Simulation summary

When Tl₂WO₆ (P2/c, #13) is calculated with r²SCAN+rVV10, the V/N is 12.8 Å³ per atom.
When the (001) face of Rb₂PdGeO₄ (P2₁, #4) is calculated with r²SCAN, the E_surf is 0.33 J m⁻².
When the (001) surface of TaNb11Si11B (Imm2) is calculated with r²SCAN, the E_surf is 1.78 J m⁻².
We ran r²SCAN on Y₆Zr₆N₁₁ (C2/m, #12) and found that its V/N is 13.9 Å³ per atom.
We ran HSE06 on Sb₂O₄(SO₄) (P2/c, #13) and found that its ΔEf is -1.22 eV per atom.
When Fe₃Pt (Pm-3n, #223) is calculated with BEEF-vdW, the volumetric mass density is 11.17 g/cm^3, the E_hull (compound itself excluded from the hull) is 22 meV/atom and the density of states at the Fermi level is 0.90 per eV per atom.
We ran r²SCAN+U+rVV10 on α-VO(SO₄) (P4/n, #85) and found that its ΔEf is -1.90 eV per atom. When VO(SO4) (phase not stated) is measured, the formation enthalpy is -1309 kJ/mol, or -1.938 eV/atom (298 K).
We ran the study of doping limits (r²SCAN, against HSE06's band edges) on Ba₂GaSbO₆ (Fm-3m, #225) and found that its p-type pinning energy relative to the VBM is 1.63 eV and its n-type doping limit (E_CBM − EF) is -1.19 eV.